Computed values

| Compound | Space group | Case | Method | Result | measured |
|---|---|---|---|---|---|
| HfSiC<sub>2</sub> | P3m1, No. 156 | Al<sub>Si</sub> center (site 2 of 2), site fraction 1/8 | PBE | a 3.336 angstrom; unit-cell parameter c 11.13 angstrom; average bond length at the dopant site (4 nearest neighbors) 2.086 angstrom; relative change in volume per atom 1.148 % | - |
| GeSi<sub>5</sub>N<sub>8</sub> | Pm, No. 6 | Ga<sub>Si</sub> center (site 3 of 5), site fraction 1/10 | PBEsol | a 7.720 angstrom; b-axis lattice constant 2.952 angstrom; unit-cell parameter c 7.785 angstrom; average bond length at the dopant site (4 nearest neighbors) 1.879 angstrom; relative change in volume per atom 2.206 % | - |
| Zr2AlC MAX phase | P63/mmc | - | LDA | a 3.270 angstrom; unit-cell parameter c 14.39 angstrom | a = 3.32, c = 14.56 Å |
| MoTaTe<sub>4</sub> | P-6m2, No. 187 | Sb<sub>Mo</sub> center, site fraction 1/4 | rev-vdW-DF2 | a 3.699 angstrom; unit-cell parameter c 13.62 angstrom; average bond length at the dopant site (6 nearest neighbors) 2.963 angstrom; relative change in volume per atom 3.105 % | - |
| HfZrBa<sub>2</sub>O<sub>6</sub> | P4/mmm, No. 123 | - | PBE | a 4.219 angstrom; unit-cell parameter c 8.438 angstrom | - |
| Al<sub>2</sub>AsP | P-4m2, No. 115 | Te<sub>P</sub> center, site fraction 1/8 | PBE | a 4.002 angstrom; unit-cell parameter c 5.649 angstrom; average bond length at the dopant site (4 nearest neighbors) 2.714 angstrom; relative change in volume per atom 1.847 % | - |
| willemite-II Si3N4 | I-43d | Ge substituting for N, 1 in 16 | PBEsol | a 6.594 angstrom; average bond length at the dopant site (3 nearest neighbors) 2.162 angstrom; relative change in volume per atom 6.382 % | - |
| CeOS | P3m1, No. 156 | - | PBE+D3(BJ) | a 3.874 angstrom; unit-cell parameter c 13.42 angstrom; mass density 5.372 g/cm^3; mean nearest-neighbour distance 2.458 angstrom; average spacing between adjacent layers 13.42 angstrom | - |
| Sn<sub>3</sub>SiO<sub>8</sub> | R-3, No. 148 | Sb<sub>Sn</sub> center, site fraction 1/6 | PBEsol | a 6.936 angstrom; unit-cell parameter c 8.862 angstrom; average bond length at the dopant site (6 nearest neighbors) 2.122 angstrom; relative change in volume per atom 1.548 % | - |
| Cd4SSe2Te | Pm | under +2.25% of biaxial strain in the (010) plane ({11-20} on the underlying hexagonal axes) | PBEsol | a 7.214 angstrom; b-axis lattice constant 4.230 angstrom; unit-cell parameter c 7.662 angstrom | - |
| chalcopyrite CuInSe2 | I-42d | Ti substituting for In, 1 in 8 | PBEsol | a 5.749 angstrom; unit-cell parameter c 11.56 angstrom; average bond length at the dopant site (4 nearest neighbors) 2.469 angstrom; relative change in volume per atom -1.028 % | - |
| CoPtPdNi | Pmmm | - | PBE | a 3.636 angstrom; b-axis lattice constant 3.819 angstrom; unit-cell parameter c 3.858 angstrom | - |
| Ti<sub>2</sub>SrBaO<sub>6</sub> | I4mm, No. 107 | - | PBEsol | a 5.557 angstrom; unit-cell parameter c 7.954 angstrom | - |
| TaNa<sub>2</sub>O<sub>3</sub> | C2/m, No. 12 | Ca<sub>Na</sub> center (site 2 of 3), site fraction 1/12 | r2SCAN | a 5.543 angstrom; b-axis lattice constant 9.096 angstrom; unit-cell parameter c 5.829 angstrom; average bond length at the dopant site (6 nearest neighbors) 2.364 angstrom; relative change in volume per atom 0.585 % | - |
| ZnCd<sub>5</sub>SSe<sub>5</sub> | Pm, No. 6 | - | PBE | a 7.448 angstrom; b-axis lattice constant 4.281 angstrom; unit-cell parameter c 10.55 angstrom; β angle of the conventional unit cell 90.02 deg | - |
| Ti<sub>2</sub>ZrHf<sub>3</sub>N<sub>6</sub> | C2/m, No. 12 | - | r2SCAN | a 9.952 angstrom; b-axis lattice constant 4.458 angstrom; unit-cell parameter c 6.286 angstrom; mass density 10.12 g/cm^3; mean nearest-neighbour distance 2.176 angstrom; β angle of the conventional unit cell 108.3 deg | - |
| Cd3In2SnO8 | P1 | Hg substituting for In (7-fold site), 1 in 4 | PBEsol | a 3.442 angstrom; b-axis lattice constant 6.432 angstrom; unit-cell parameter c 9.375 angstrom; average bond length at the dopant site (7 nearest neighbors) 2.485 angstrom; relative change in volume per atom 1.550 % | - |
| NbZrHfN<sub>3</sub> | I4mm, No. 107 | - | r2SCAN | a 3.183 angstrom; unit-cell parameter c 13.63 angstrom; mass density 9.729 g/cm^3; mean nearest-neighbour distance 2.208 angstrom; avg. distance from Nb to its 6 NNs 2.277 angstrom | - |
| Nb<sub>2</sub>Ta<sub>2</sub>TeSe<sub>7</sub> | - | ultrathin sheet | PBEsol | a 6.899 angstrom; b-axis lattice constant 11.95 angstrom; mean nearest-neighbour distance 2.597 angstrom; z<sub>max</sub> − z<sub>min</sub> of the atomic positions 3.584 angstrom; avg. distance from Nb to its 6 NNs 2.605 angstrom | - |
| corundum-type Cr<sub>2</sub>O<sub>3</sub> | - | Cl<sub>O</sub> center, site fraction 1/24 | PBEsol | a 4.882 angstrom; unit-cell parameter c 13.89 angstrom; average bond length at the dopant site (4 nearest neighbors) 2.207 angstrom; relative change in volume per atom 2.697 % | - |
| wurtzite AlAs | - | Si<sub>Al</sub> center, Si doping level: 4.17% | PBE | a 4.048 angstrom; unit-cell parameter c 6.651 angstrom; average bond length at the dopant site (4 nearest neighbors) 2.471 angstrom; relative change in volume per atom 0.038 % | - |
| GeSiN<sub>2</sub>O | Cm, No. 8 | C<sub>N</sub> center (next to 2 Ge and 1 Si), site fraction 1/12 | PBE | a 5.694 angstrom; b-axis lattice constant 9.169 angstrom; unit-cell parameter c 5.072 angstrom; average bond length at the dopant site (3 nearest neighbors) 1.874 angstrom; relative change in volume per atom 0.956 % | - |
| 15R-ZnS | - | - | r2SCAN | a 3.810 angstrom; unit-cell parameter c 46.74 angstrom | a = 3.82, c = 46.8 Å (15R, hexagonal axes) |
| BiScO<sub>2</sub>Te | I4mm, No. 107 | - | PBE | a 3.866 angstrom; unit-cell parameter c 12.49 angstrom | - |